First-principles data

compound & symmetry & method & remark & result \\
\hline
Rb₂Li₄PSb & Pmm2 & GW (G0W0 from r²SCAN) & - & calculated lowest direct bandgap 1.693 eV \\
Cs2RbIr3S6 & Cm & r2SCAN & doubtful & electron band mass 0.49 m_0 \\